* O-site H (H_O) in a low-density amorphous InGaZnO₄ model (5.53 g/cm³), defect charge 0, Ga–H bond of 1.58 Å, H to nearest O 2.44 Å: r²SCAN (remark: a learned potential made the glass) net atomic charge of H from Bader analysis -0.43 e